DFT results

With transition-state theory on rev-vdW-DF2//r²SCAN+rVV10, we obtain for the etch step (*Si)2(*SiH)SiH + HF(g) → (*Si)2(*SiH)SiF + H2(g) (HF replacing H) on Si(100)-(2×1):H with one H on each dimer atom (1.18 nm² surface cell) (remark: r2SCAN+rVV10 missed its lab check on barriers) a log10 of the rate of crossing the barrier in s⁻¹ (from the gas at 1 Torr, per free site, 25 °C) of -13.6, a log10 of the rate of crossing the barrier in s⁻¹ (from the gas at 1 Torr, per free site, 250 °C) of -6.3, a log10 of the rate of crossing the barrier in s⁻¹ (from the gas at 1 Torr, per free site, 600 °C) of -2.4, a log10 of the rate constant of crossing the barrier in s⁻¹ (from the adsorbed state, 25 °C) of -7.3 and a log10 of the rate constant of crossing the barrier in s⁻¹ (from the adsorbed state, 250 °C) of 1.0.

With transition-state theory on r²SCAN+rVV10, we obtain for the etch step (*O)2SiF2 + CH2F2(g) → (*O)SiF3 + *OCH2F (CH2F2 breaking the Si-O back bond; once the site has reacted with 1 HF) on amorphous SiO2 with 4.1 OH per nm² (at the Si that starts bonded to F at 1.57, F at 1.58, O at 1.60 and O at 1.61 Å, whose 1.61 Å bond breaks, 1.45 nm² cell) (remark: this method missed its lab check on barriers; one patch of a glass that a learned potential made; one site of one small amorphous model; the surface is metastable, as it has a lower form) a log10 of the rate of crossing the barrier in s⁻¹ (from the gas at 1 Torr, per free site, 25 °C) of -29.7, a log10 of the rate of crossing the barrier in s⁻¹ (from the gas at 1 Torr, per free site, 250 °C) of -16.4, a log10 of the rate of crossing the barrier in s⁻¹ (from the gas at 1 Torr, per free site, 600 °C) of -9.1, a log10 of the rate constant of crossing the barrier in s⁻¹ (from the adsorbed state, 25 °C) of -26.4, a log10 of the rate constant of crossing the barrier in s⁻¹ (from the adsorbed state, 250 °C) of -10.2 and a log10 of the rate constant of crossing the barrier in s⁻¹ (from the adsorbed state, 600 °C) of -1.5.

Calculations on the reaction SiH4(g) → SiH3* + H* (dissociative adsorption) at the two atoms of one dimer (bare Si and bare Si) on clean Si0.5Ge0.5(001)-2×1 (2.46 nm² cell) with transition-state theory on rev-vdW-DF2//r²SCAN+rVV10 (remark: r2SCAN+rVV10 missed its lab check on barriers; one random arrangement of the alloy) yield a log10 of the rate of crossing the barrier in s⁻¹ (from the gas at 1 Torr, per free site, 400 °C) of 2.1, a log10 of the rate of crossing the barrier in s⁻¹ (from the gas at 1 Torr, per free site, 600 °C) of 2.3, a log10 of the rate of crossing the barrier in s⁻¹ (from the gas at 1 Torr, per free site, 800 °C) of 2.5, a log10 of the rate of crossing the barrier in s⁻¹ (from the gas at 1 Torr, per free site, 1000 °C) of 2.6, a log10 of the rate constant of crossing the barrier in s⁻¹ (from the adsorbed state, 400 °C) of 8.8 and a log10 of the rate constant of crossing the barrier in s⁻¹ (from the adsorbed state, 600 °C) of 9.6.